DFT results

- clean (110) facet of W, bis(tert-butylimido)bis(dimethylamido)molybdenum adsorbed on a full inhibitor layer of acetylacetone (enol) (bound by Hacac → C5H7O2* + ½ H2; 2.7 per nm²), lateral cell area: 1.48 nm²: r²SCAN+rVV10 shortest distance from the molecule's H to an inhibitor's H 2.28 Å, height of the precursor's Mo above the undisturbed layer's top heavy atom 3.8 Å, net Bader charge of the adsorbed molecule 0.01 e
- clean (0001) facet of Ru, tricarbonyl(trimethylenemethane)ruthenium adsorbed on a full inhibitor layer of pivalic acid (bound by tBuCOOH → C5H9O2* + ½ H2; 3.8 per nm²), less one molecule per cell,, lateral cell area: 1.57 nm²: r²SCAN+rVV10 (remark: it binds more strongly between the inhibitors) shortest distance from the molecule's H to an inhibitor's H 2.20 Å, height of the precursor's Ru above the undisturbed layer's top heavy atom 2.1 Å, net Bader charge of the adsorbed molecule -0.01 e